## La3GeN, (100) film, about 10 Å thick (on the ordered crystal's own axes)
HSE results
computed electronic band gap: 0.00 eV

## ordered Sb₂S₁.₅Te₁.₅ [P2/m], two-dimensional structure, 1-layer-thick film
vdW-DF-cx results
remark: doubtful: the gap is so narrow that the bands may be crossed or inverted
computed electronic band gap: 0.02 eV

## Cs2NaTiF6 [Fm-3m], (110) surface, 9.3 Å film
HSE results
computed electronic band gap: 2.74 eV

## ordered Cd₀.₂Zn₀.₈S₀.₄Te₀.₆ [R3m]
HSE results
computed electronic band gap: 1.33 eV

## AlCo₃Ga₂ [P4/mmm]
GGA-PBEsol results
computed electronic band gap: 0.00 eV

## Al₂CuTi [R3̄m]
HSE results
computed electronic band gap: 0.00 eV

## SbSc₂Te(112̄0) slab [R3m], slab thickness = 8.1 Å
LDA results
computed electronic band gap: 0.00 eV

## CoFe₄Sb₄ [I4/m]
r²SCAN results
computed electronic band gap: 0.00 eV

## HfIn₃Sc₂(101) slab [P4/mmm], slab thickness = 12.2 Å
HSE results
computed electronic band gap: 0.00 eV

## MgTiPd2 [Cmmm]
GGA-PBEsol results
computed electronic band gap: 0.00 eV

## ordered Mg₀.₆Zn₀.₃Hg₀.₁S₀.₂Te₀.₈ [Cm]
HSE results
computed electronic band gap: 1.38 eV

## Fe₈Pt(100) slab [I4/mmm], slab thickness = 8.6 Å
HSE results
computed electronic band gap: 0.00 eV

## CGaMo₂, (101̄0) slab, thickness ≈ 8 Å, Sn substituted for the outermost Ga
HISS results
computed electronic band gap: 0.00 eV

## Co₇Mn₃ [P4/mmm]
HSE results
remark: not the ground state
computed electronic band gap: 0.00 eV

## N₃Ti₄(100) slab [I4/mmm], slab thickness = 6.3 Å
r²SCAN results
computed electronic band gap: 0.00 eV

## S₃Sc₂Y [P3̄m1]
BEEF-vdW results
computed electronic band gap: 0.00 eV

## Pd8As2P [C2/m], (100) surface, 13.5 Å film
HSE results
computed electronic band gap: 0.00 eV

## Sr2Ga2Ge [C2/m], (010) surface, 6.3 Å film
r²SCAN results
computed electronic band gap: 0.00 eV

## AsMgNi₆P₃ [Amm2]
r²SCAN results
computed electronic band gap: 0.00 eV

## Mo₄RhV₅ [P4/mmm]
HSE12s results
computed electronic band gap: 0.00 eV

## HfIrMnRh(110) slab [F4̄3m], slab thickness = 6.6 Å
HSE results
computed electronic band gap: 0.00 eV

## Al₄AsBiNSb [Pm]
GGA-PBEsol results
remark: doubtful: the cells may differ in a second way, such as a distortion that only some of them made, so their differences needn't come from the stated change
computed electronic band gap: 0.00 eV

## Al₂YZn₂ [Fmmm]
HSE results
computed electronic band gap: 0.00 eV

## SrPtGe [P213], (001) surface, 13.2 Å film
r²SCAN results
computed electronic band gap: 0.00 eV

## Cu₅Ni(112̄0) slab [P3̄m1], slab thickness = 3.8 Å
HSE12s results
computed electronic band gap: 0.00 eV

## Fe₅Ga [C2/m]
HISS results
computed electronic band gap: 0.00 eV

## Ir2Co2NiAl5 [P2/m], (110) surface, 10.6 Å film
optB86b-vdW results
computed electronic band gap: 0.00 eV

## Pt, (111) slab, thickness ≈ 9 Å, Co substituted for the outermost Pt
HISS results
computed electronic band gap: 0.00 eV

## Al₂NiRh [Fm3̄m]
HSE results
computed electronic band gap: 0.00 eV

## AgRbS₃, (001) slab, ~10 Å thick, indexed on the ordered crystal's axes, outermost S replaced by Te
sX-LDA results
computed electronic band gap: 1.95 eV

## ordered CoGa₀.₈Al₀.₂ [P4/mmm]
LDA results
computed electronic band gap: 0.00 eV

## NaRhS₂(112̄0) slab [P3̄m1], slab thickness = 10.8 Å
r²SCAN results
computed electronic band gap: 0.49 eV